DFT results

At the DFT-r2SCAN level, an O atom (bonded to 1 Ga and 2 Zn; 2.74 Å from the defect) at interstitial H (charge -1; as H on metal; nearest metals Ga at 1.6 Å, In at 2.1 Å, Zn at 2.9 Å, Zn at 3.4 Å and Zn at 3.4 Å) in amorphous In-Ga-Zn-O (In:Ga:Zn = 1:2:1) (remark: not checked against measurements; a learned potential made the glass; usually not the lowest form at this charge; includes a lasting rearrangement of the glass; without the cell's charged background, about 0.2 eV higher per unit of positive charge; with the core hole its sign may differ) shows an initial-state O 1s binding-energy shift (relative to its element's mean in the defect-free film) of -0.40 eV and an initial-state O 1s binding-energy shift (relative to the same atom without the defect) of 0.06 eV.

According to DFT-r2SCAN, an O atom (bonded to 2 Ga and 1 Zn; 3.45 Å from the defect) at an O vacancy (charge +2; the missing O was bonded to 1 Ga and 3 Zn; nearest metals Zn at 2.3 Å, Zn at 2.4 Å, Zn at 2.7 Å, Ga at 3.0 Å and Ga at 3.5 Å) in amorphous oxide of Ga and Zn in the atomic ratio 1:2 (remark: not checked against measurements; a learned potential made the glass; without the cell's charged background, about 0.2 eV higher per unit of positive charge; with the core hole its sign may differ) has an initial-state O 1s binding-energy shift (relative to its element's mean in the defect-free film) of 0.58 eV and an initial-state O 1s binding-energy shift (relative to the same atom without the defect) of 0.05 eV.

According to DFT-r2SCAN, an O atom (bonded to 4 In; 3.69 Å from the defect) at interstitial H (charge +1; as a hydroxyl; nearest metals In at 2.6 Å, In at 2.6 Å, In at 2.6 Å, In at 2.7 Å and In at 2.8 Å) in amorphous In₂O₃ (remark: not checked against measurements; a learned potential made the glass; without the cell's charged background, about 0.2 eV higher per unit of positive charge; with the core hole its sign may differ) has an initial-state O 1s binding-energy shift (relative to its element's mean in the defect-free film) of 0.64 eV and an initial-state O 1s binding-energy shift (relative to the same atom without the defect) of 0.10 eV.

According to DFT-r2SCAN, an O atom (neighbours Ga at 1.80 Å (which has 4 O), Ga at 1.81 Å (4 O), Ga at 2.00 Å (4 O); 2.34 Å from the defect) at interstitial H (charge -1; as H on metal; nearest metals Ga at 1.6 Å, Zn at 1.8 Å, Ga at 2.8 Å, Ga at 2.9 Å and Ga at 3.0 Å) in amorphous In-Ga-Zn-O (In:Ga:Zn = 1:4:1) (remark: not checked against measurements; a learned potential made the glass; usually not the lowest form at this charge; without the cell's charged background, about 0.2 eV higher per unit of positive charge; with the core hole its sign may differ) has an initial-state O 1s binding-energy shift (relative to its element's mean in the defect-free film) of -0.33 eV and an initial-state O 1s binding-energy shift (relative to the same atom without the defect) of -0.95 eV.

According to DFT-r2SCAN, an O atom (bonded to 3 In and 2 Zn; 3.73 Å from the defect) at interstitial H (charge +1; as a hydroxyl; nearest metals Zn at 2.3 Å, In at 2.7 Å, Zn at 2.8 Å, In at 2.9 Å and Zn at 3.0 Å) in amorphous oxide of In and Zn in the atomic ratio 1:2 (remark: not checked against measurements; a learned potential made the glass; includes a lasting rearrangement of the glass; without the cell's charged background, about 0.2 eV higher per unit of positive charge; with the core hole its sign may differ) has an initial-state O 1s binding-energy shift (relative to its element's mean in the defect-free film) of -0.14 eV and an initial-state O 1s binding-energy shift (relative to the same atom without the defect) of -0.05 eV.

According to DFT-r2SCAN, an O atom (bonded to 4 Zn; 3.86 Å from the defect) at an O vacancy holding one H (charge +1; as H on metal; the missing O was bonded to 1 In, 1 Ga and 2 Zn; nearest metals Zn at 1.8 Å, Zn at 1.9 Å, In at 2.2 Å, Ga at 2.3 Å and Zn at 3.4 Å) in amorphous In-Ga-Zn-O (In:Ga:Zn = 2:1:3) (remark: not checked against measurements; a learned potential made the glass; without the cell's charged background, about 0.2 eV higher per unit of positive charge; with the core hole its sign may differ) has an initial-state O 1s binding-energy shift (relative to its element's mean in the defect-free film) of -0.28 eV and an initial-state O 1s binding-energy shift (relative to the same atom without the defect) of -0.01 eV.

At the DFT-r2SCAN level, an O atom (neighbours Ga at 1.83 Å (which has 4 O), Ga at 1.86 Å (4 O), Ga at 1.96 Å (6 O); 3.93 Å from the defect) at an O vacancy with one H 2.4 Å away (charge -1; as H on metal; the missing O was bonded to 4 Ga; the metals nearest to the vacant site are Ga at 1.2 Å, Ga at 1.5 Å, Ga at 3.2 Å, Ga at 3.4 Å and Ga at 3.4 Å) in amorphous Ga₂O₃ (remark: not checked against measurements; a learned potential made the glass; metals trap two of the electrons; without the cell's charged background, about 0.2 eV higher per unit of positive charge; with the core hole its sign may differ) shows an initial-state O 1s binding-energy shift (relative to its element's mean in the defect-free film) of -0.63 eV and an initial-state O 1s binding-energy shift (relative to the same atom without the defect) of -0.69 eV.

According to DFT-r2SCAN, an O atom (bonded to 1 In and 2 Zn; 1.91 Å from the defect) at interstitial H (charge -1; as a hydroxyl; nearest metals Zn at 2.5 Å, Zn at 2.5 Å, In at 2.6 Å, In at 2.9 Å and In at 3.1 Å) in amorphous oxide of In and Zn in the atomic ratio 1:1 (remark: not checked against measurements; a learned potential made the glass; it may ionize in a larger cell; metals trap two of the electrons, and in HSE06 such forms are almost never as stable as charge +1; includes a lasting rearrangement of the glass; without the cell's charged background, about 0.2 eV higher per unit of positive charge; with the core hole its sign may differ) has an initial-state O 1s binding-energy shift (relative to its element's mean in the defect-free film) of -0.09 eV and an initial-state O 1s binding-energy shift (relative to the same atom without the defect) of 0.05 eV.

At the DFT-r2SCAN level, an O atom (bonded to 3 In and 1 Zn; 3.05 Å from the defect) at interstitial H (charge -1; as H on metal; nearest metals Zn at 1.7 Å, In at 1.8 Å, In at 2.6 Å, In at 3.3 Å and Ga at 3.7 Å) in amorphous In-Ga-Zn-O (In:Ga:Zn = 3:2:1) (remark: not checked against measurements; a learned potential made the glass; usually not the lowest form at this charge; without the cell's charged background, about 0.2 eV higher per unit of positive charge; with the core hole its sign may differ) shows an initial-state O 1s binding-energy shift (relative to its element's mean in the defect-free film) of 0.20 eV and an initial-state O 1s binding-energy shift (relative to the same atom without the defect) of -0.05 eV.

At the DFT-r2SCAN level, an O atom (bonded to 1 In and 3 Zn; 2.49 Å from the defect) at an O vacancy (charge +2; the missing O was bonded to 1 In and 3 Zn; nearest metals Zn at 2.3 Å, In at 2.3 Å, Zn at 2.6 Å, Zn at 2.7 Å and Zn at 2.7 Å) in amorphous oxide of In and Zn in the atomic ratio 1:3 (remark: not checked against measurements; a learned potential made the glass; without the cell's charged background, about 0.2 eV higher per unit of positive charge; with the core hole its sign may differ) shows an initial-state O 1s binding-energy shift (relative to its element's mean in the defect-free film) of 0.47 eV and an initial-state O 1s binding-energy shift (relative to the same atom without the defect) of 0.26 eV.

According to DFT-r2SCAN, an O atom (bonded to 2 Ga and 1 Zn; 3.90 Å from the defect) at interstitial H (charge -1; as a hydroxyl; nearest metals Ga at 2.4 Å, Zn at 2.4 Å, Zn at 2.5 Å, Ga at 3.0 Å and Ga at 3.4 Å) in amorphous oxide of Ga and Zn in the atomic ratio 2:1 (remark: not checked against measurements; a learned potential made the glass; metals trap two of the electrons; includes a lasting rearrangement of the glass; without the cell's charged background, about 0.2 eV higher per unit of positive charge; with the core hole its sign may differ) has an initial-state O 1s binding-energy shift (relative to its element's mean in the defect-free film) of -0.16 eV and an initial-state O 1s binding-energy shift (relative to the same atom without the defect) of 0.20 eV.

According to DFT-r2SCAN, an O atom (bonded to 1 In, 1 Ga and 1 Zn; 3.04 Å from the defect) at an O vacancy with one H 2.1 Å away (charge -1; as H on metal; the missing O was bonded to 2 In and 2 Zn; the metals nearest to the vacant site are In at 1.4 Å, Zn at 2.2 Å, Zn at 2.6 Å, Zn at 2.7 Å and In at 2.7 Å) in amorphous In-Ga-Zn oxide (In:Ga:Zn = 5:1:6) (remark: not checked against measurements; a learned potential made the glass; the structure isn't a minimum in HSE06; it may ionize in a larger cell; metals trap two of the electrons, and in HSE06 such forms are almost never as stable as charge +1; without the cell's charged background, about 0.2 eV higher per unit of positive charge; with the core hole its sign may differ) has an initial-state O 1s binding-energy shift (relative to its element's mean in the defect-free film) of 0.09 eV and an initial-state O 1s binding-energy shift (relative to the same atom without the defect) of 0.18 eV.

At the DFT-r2SCAN level, an O atom (bonded to 2 Ga and 2 Zn; to 2 Ga and 1 Zn without the defect; 2.67 Å from the defect) at interstitial H (charge -1; as a hydroxyl; nearest metals Ga at 2.3 Å, Ga at 2.6 Å, Ga at 2.7 Å, Zn at 3.0 Å and Ga at 3.2 Å) in amorphous oxide of Ga and Zn in the atomic ratio 5:1 (remark: not checked against measurements; a learned potential made the glass; metals trap two of the electrons; includes a lasting rearrangement of the glass; without the cell's charged background, about 0.2 eV higher per unit of positive charge; with the core hole its sign may differ) shows an initial-state O 1s binding-energy shift (relative to its element's mean in the defect-free film) of -0.42 eV and an initial-state O 1s binding-energy shift (relative to the same atom without the defect) of 0.22 eV.

According to DFT-r2SCAN, an O atom (bonded to 3 Ga; 2.90 Å from the defect) at an O vacancy holding one H (charge +1; as H on metal; the missing O was bonded to 1 In and 2 Ga; nearest metals Ga at 1.6 Å, Ga at 2.0 Å, In at 2.5 Å, Ga at 3.3 Å and Ga at 3.6 Å) in amorphous In-Ga oxide (In:Ga = 1:5) (remark: not checked against measurements; a learned potential made the glass; without the cell's charged background, about 0.2 eV higher per unit of positive charge; with the core hole its sign may differ) has an initial-state O 1s binding-energy shift (relative to its element's mean in the defect-free film) of 0.54 eV and an initial-state O 1s binding-energy shift (relative to the same atom without the defect) of 0.25 eV.

According to DFT-r2SCAN, an O atom (bonded to 1 Ga and 3 Zn; 3.46 Å from the defect) at interstitial H (charge -1; as H on metal; nearest metals Zn at 1.7 Å, Ga at 1.8 Å, Zn at 2.6 Å, Ga at 2.7 Å and Zn at 2.7 Å) in amorphous Ga-Zn oxide (Ga:Zn = 1:1) (remark: not checked against measurements; a learned potential made the glass; usually not the lowest form at this charge; without the cell's charged background, about 0.2 eV higher per unit of positive charge; with the core hole its sign may differ) has an initial-state O 1s binding-energy shift (relative to its element's mean in the defect-free film) of 0.27 eV and an initial-state O 1s binding-energy shift (relative to the same atom without the defect) of 0.11 eV.

At the DFT-r2SCAN level, an O atom (bonded to 1 Ga and 2 Zn; 3.53 Å from the defect) at an O vacancy holding one H (charge -1; as H on metal; the missing O was bonded to 2 Ga and 1 Zn; nearest metals Ga at 1.4 Å, Ga at 1.6 Å, Zn at 1.7 Å, Zn at 3.2 Å and Zn at 3.3 Å) in amorphous oxide of Ga and Zn in the atomic ratio 1:5 (remark: not checked against measurements; a learned potential made the glass; it may ionize in a larger cell; metals trap two of the electrons, and in HSE06 such forms are almost never as stable as charge +1; without the cell's charged background, about 0.2 eV higher per unit of positive charge; with the core hole its sign may differ) shows an initial-state O 1s binding-energy shift (relative to its element's mean in the defect-free film) of -0.21 eV and an initial-state O 1s binding-energy shift (relative to the same atom without the defect) of -0.03 eV.

According to DFT-r2SCAN, an O atom (bonded to 1 In, 1 Ga and 2 Zn; 2.69 Å from the defect) at an O vacancy holding two H (charge +2; as one H on metal and a hydroxyl; the missing O was bonded to 3 In and 1 Zn; nearest metals In at 2.1 Å, In at 2.3 Å, Zn at 2.3 Å, In at 2.6 Å and Ga at 3.3 Å) in amorphous In-Ga-Zn-O (In:Ga:Zn = 4:1:1) (remark: not checked against measurements; a learned potential made the glass; without the cell's charged background, about 0.2 eV higher per unit of positive charge; with the core hole its sign may differ) has an initial-state O 1s binding-energy shift (relative to its element's mean in the defect-free film) of 0.41 eV and an initial-state O 1s binding-energy shift (relative to the same atom without the defect) of 0.14 eV.

According to DFT-r2SCAN, an O atom (bonded to 2 In and 2 Ga; 3.74 Å from the defect) at an O vacancy holding one H (charge -1; as H on metal; the missing O was bonded to 1 In and 2 Ga; nearest metals Ga at 1.8 Å, Ga at 2.0 Å, In at 2.4 Å, Ga at 2.8 Å and In at 3.1 Å) in amorphous oxide of In and Ga in the atomic ratio 2:1 (remark: not checked against measurements; a learned potential made the glass; it may ionize in a larger cell; metals trap two of the electrons, and in HSE06 such forms are almost never as stable as charge +1; without the cell's charged background, about 0.2 eV higher per unit of positive charge; with the core hole its sign may differ) has an initial-state O 1s binding-energy shift (relative to its element's mean in the defect-free film) of -0.13 eV and an initial-state O 1s binding-energy shift (relative to the same atom without the defect) of -0.27 eV.

At the DFT-r2SCAN level, an O atom (bonded to 4 In and 1 Zn; 3.47 Å from the defect) at an O vacancy with one H 3.7 Å away (charge -1; as H on metal; the missing O was bonded to 3 In; the metals nearest to the vacant site are In at 1.9 Å, In at 2.0 Å, In at 2.4 Å, In at 2.7 Å and Zn at 4.0 Å) in amorphous oxide of In and Zn in the atomic ratio 5:1 (remark: not checked against measurements; a learned potential made the glass; the structure isn't a minimum in HSE06; it may ionize in a larger cell; metals trap two of the electrons, and in HSE06 such forms are almost never as stable as charge +1; without the cell's charged background, about 0.2 eV higher per unit of positive charge; with the core hole its sign may differ) shows an initial-state O 1s binding-energy shift (relative to its element's mean in the defect-free film) of -0.34 eV and an initial-state O 1s binding-energy shift (relative to the same atom without the defect) of 0.02 eV.

At the DFT-r2SCAN level, an O atom (bonded to 3 In; 2.85 Å from the defect) at an O vacancy (charge +2; the missing O was bonded to 3 In and 1 Ga; nearest metals Ga at 2.0 Å, In at 2.3 Å, In at 2.4 Å, In at 2.9 Å and In at 3.5 Å) in amorphous In-Ga-Zn oxide (In:Ga:Zn = 10:1:1) (remark: not checked against measurements; a learned potential made the glass; includes a lasting rearrangement of the glass; without the cell's charged background, about 0.2 eV higher per unit of positive charge; with the core hole its sign may differ) shows an initial-state O 1s binding-energy shift (relative to its element's mean in the defect-free film) of 0.10 eV and an initial-state O 1s binding-energy shift (relative to the same atom without the defect) of 0.39 eV.

According to DFT-r2SCAN, an O atom (neighbours Ga at 1.86 Å (which has 4 O), Ga at 1.94 Å (5 O), In at 2.23 Å (3 O); 2.61 Å from the defect) at an O vacancy with one H 2.6 Å away (charge -1; as H on metal; the missing O was bonded to 3 In; the metals nearest to the vacant site are In at 1.6 Å, In at 2.2 Å, In at 2.5 Å, In at 2.8 Å and Ga at 3.0 Å) in amorphous In-Ga oxide (In:Ga = 3:1) (remark: not checked against measurements; a learned potential made the glass; it may ionize in a larger cell; metals trap two of the electrons, and in HSE06 such forms are almost never as stable as charge +1; without the cell's charged background, about 0.2 eV higher per unit of positive charge; with the core hole its sign may differ) has an initial-state O 1s binding-energy shift (relative to its element's mean in the defect-free film) of 0.13 eV and an initial-state O 1s binding-energy shift (relative to the same atom without the defect) of -0.47 eV.

According to DFT-r2SCAN, an O atom (bonded to 2 Ga and 1 Zn; 1.87 Å from the defect) at an O vacancy holding two H (charge +2; as one H on metal and a hydroxyl; the missing O was bonded to 1 Ga and 3 Zn; nearest metals Ga at 1.6 Å, Zn at 2.1 Å, Zn at 2.1 Å, Zn at 2.6 Å and In at 3.4 Å) in amorphous In-Ga-Zn-O (In:Ga:Zn = 1:3:6) (remark: not checked against measurements; a learned potential made the glass; without the cell's charged background, about 0.2 eV higher per unit of positive charge; with the core hole its sign may differ) has an initial-state O 1s binding-energy shift (relative to its element's mean in the defect-free film) of 0.74 eV and an initial-state O 1s binding-energy shift (relative to the same atom without the defect) of 0.27 eV.

According to DFT-r2SCAN, an O atom (bonded to 1 In and 2 Ga; 2.15 Å from the defect) at interstitial H (charge +1; as a hydroxyl; nearest metals In at 2.6 Å, Ga at 2.7 Å, In at 2.7 Å, In at 2.8 Å and In at 2.8 Å) in amorphous In-Ga-Zn-O (In:Ga:Zn = 3:1:1) (remark: not checked against measurements; a learned potential made the glass; without the cell's charged background, about 0.2 eV higher per unit of positive charge; with the core hole its sign may differ) has an initial-state O 1s binding-energy shift (relative to its element's mean in the defect-free film) of -0.30 eV and an initial-state O 1s binding-energy shift (relative to the same atom without the defect) of 0.00 eV.

At the DFT-r2SCAN level, an O atom (bonded to 2 Ga; to 2 In and 1 Ga without the defect; 1.82 Å from the defect) at an O vacancy (charge +2; the missing O was bonded to 2 Ga and 1 Zn; nearest metals Ga at 1.7 Å, Ga at 2.3 Å, Zn at 2.5 Å, Ga at 3.4 Å and Zn at 3.7 Å) in amorphous In-Ga-Zn-O (In:Ga:Zn = 2:3:1) (remark: not checked against measurements; a learned potential made the glass; includes a lasting rearrangement of the glass; without the cell's charged background, about 0.2 eV higher per unit of positive charge; with the core hole its sign may differ) shows an initial-state O 1s binding-energy shift (relative to its element's mean in the defect-free film) of -0.08 eV and an initial-state O 1s binding-energy shift (relative to the same atom without the defect) of 0.09 eV.